DFT results

formula & space group & system & theory & remark & highest spin magnetic moment among all atomic sites [μ_B] \\
\hline
H$_2$CuSe$_2$O$_6$ & P2$_1$/c & Ag replacing Cu (Ag$_{\mathrm{Cu}}$), sublattice concentration 1/4 & r2SCAN & not the ground state & 0.700 \\